- monoclinic HfO2 (space group P21/c, monoclinic), O vacancy neighboring an interstitial H atom, charge -2, spin 1/2, on the O site with 4 Hf at a mean 2.20 Å, about C1 symmetry, nucleus: Hf with 1 H at 2.05 Å and 6 O at 2.06 to 2.28 Å, 3.22 Å from the atom with the most spin: hybrid DFT (HSE06) (remark: hardly checked against measurements for such a metal; the orbital term is left out, and may be large; the isotropic part lacks core polarization) isotropic ¹⁷⁷Hf hyperfine coupling a 16.3 MHz, axial ¹⁷⁷Hf hyperfine coupling b (A∥ = a + 2b) 3.68 MHz